crystal & system & functional & remark & result \\
\hline
structurally rearranged amorphous Si$_{3}$N$_{4}$ surface bearing NH$_{2}$ and NH groups & recoil ejection of Si(NH2) from the surface, simulated at 0 K in a 1.16 nm² cell, one trajectory: Si(NH$_{2}$) (3 Si-N bonds to the surface, Si 2.25 Å below the highest atom) kicked as a whole along the outward normal with 15.18 eV, the departing fragment being the kicked atoms plus any ligands held on them, less any that have broken away & r2SCAN molecular dynamics & a learned potential made the glass & force pulling the departing fragment back (at 6.63 fs) 8.65 eV/Å; force pulling the departing fragment back (at 14.79 fs) 9.73 eV/Å; force pulling the departing fragment back (at 24.56 fs) 7.07 eV/Å; force pulling the departing fragment back (at 43.01 fs) 0.87 eV/Å; force pulling the departing fragment back (at 70.24 fs) -0.82 eV/Å; force pulling the departing fragment back (at 97.23 fs) 2.50 eV/Å \\
AlN (0001) bearing three F atoms for each four Al atoms of the top layer & recoil ejection of AlF from the surface, AlF (bridging ligands included) given a 13.12 eV kick normal to and out of the surface, 3 Al-N, 1 Al-F and 1 F-Al bonds to the surface, Al lying 1.69 Å below the top atom, 1.00 nm² lateral cell, 0 K, one MD run, desorbing fragment = kicked atoms with retained ligands, minus any that broke loose & r2SCAN molecular dynamics & - & force pulling the departing fragment back (at 7.43 fs) 6.39 eV/Å; force pulling the departing fragment back (at 15.93 fs) 6.95 eV/Å; force pulling the departing fragment back (at 26.05 fs) 5.41 eV/Å; force pulling the departing fragment back (at 38.9 fs) 4.12 eV/Å; force pulling the departing fragment back (at 60.97 fs) 1.07 eV/Å; force pulling the departing fragment back (at 90.71 fs) -0.45 eV/Å \\
fluorinated α-Al2O3(0001), with 15.3 bridging F per nm², then modified (O replaced by 2 F: 2.2 per nm²) & recoil ejection of AlF from the surface, simulated at 0 K in a 1.37 nm² cell, one trajectory: AlF (4 Al-F bonds to the surface, Al 1.34 Å below the highest atom) kicked as a whole along the outward normal with 13.36 eV, the departing fragment being the kicked atoms plus any ligands held on them, less any that have broken away & r2SCAN molecular dynamics & - & force pulling the departing fragment back (at 7.25 fs) 5.13 eV/Å; force pulling the departing fragment back (at 14.82 fs) 5.45 eV/Å; force pulling the departing fragment back (at 23.25 fs) 5.29 eV/Å; force pulling the departing fragment back (at 35.69 fs) 4.00 eV/Å; force pulling the departing fragment back (at 48.05 fs) -2.45 eV/Å; force pulling the departing fragment back (at 61.67 fs) 2.65 eV/Å \\
amorphous HfO2 with 6.7 OH per nm², then modified (OH replaced by F: 5.0 per nm²) & recoil ejection of HfF from the surface, kick along the outward normal to the group HfF as a whole with ligands that it shared with its neighbours, which has 5 Hf-O and 1 F-Hf bonds to the surface and whose Hf lies 4.36 Å below the highest atom, 1.19 nm² cell at 0 K, one trajectory after a recoil of 26.71 eV, the departing fragment being the kicked atoms with any ligands that hung on them, less any that have broken away & r2SCAN molecular dynamics & may be off, as the trajectory didn't conserve energy well; a learned potential made the glass & force pulling the departing fragment back (at 241.3 fs) 4.74 eV/Å; force pulling the departing fragment back (at 280 fs) -4.76 eV/Å; force pulling the departing fragment back (at 322 fs) -3.46 eV/Å; force pulling the departing fragment back (at 364 fs) 7.92 eV/Å; force pulling the departing fragment back (at 410.5 fs) 0.82 eV/Å \\